Computed values

r²SCAN predicts that Ta-site Au (Au$_\text{Ta}$) in orthorhombic Ta$_{3}$N$_{5}$ (occupying 8f with 6 N neighbours at an average 2.09 Å) has a d$_{NN}$(Au–N) at q = -2 of 2.00 Å, an Au displacement from the ideal lattice site, charge state -2 of 0.62 Å, a d$_{NN}$(Au–N) at q = -4 of 1.99 Å and an Au displacement from the ideal lattice site, charge state -4 of 1.21 Å.

HSE predicts that Au on C's site in Si2CN4 (Aea2) has a d$_{NN}$(Au–N) at q = -3 of 2.03 Å and an Au displacement from the ideal lattice site, charge state -3 of 0.77 Å.